Crystal, Space group, Case, Functional, Result
V2NbMoC3, R3m, -, HSE06, density of states within about 0.2 eV of the Fermi level 0.411 states/eV per atom
Cs₂SrCdCl₆, Fm3̄m, ε_biax = +1.6% in the (110) plane, LDA, mean electronic relative permittivity 2.955; long-wavelength refractive index (mean over directions) 1.719
Be2ZnHgS4, P-42m, -, HLE16, mean electronic relative permittivity 5.018; long-wavelength refractive index (mean over directions) 2.240
Cs2YbCl4, I4/mmm, -, SevenNet-0+D3(BJ) (machine-learned potential), lowest optical phonon at the zone centre (negative if imaginary) 28.22 cm⁻¹
La2AgIn3, P3m1, at 6 GPa, MS1, volume 25.1 Å³ per atom
A15 V₃Sn, -, "+1% biaxial strain in (001), no Poisson relaxation", PBEsol, lowest optical phonon at the zone centre (negative if imaginary) 86.98 cm⁻¹
V₃Nb₃Pt₂, R32, -, HSE06, theoretical band gap 0.00 eV
ZnSn3O4, Pmm2, -, evGW@r2SCAN, theoretical band gap 1.18 eV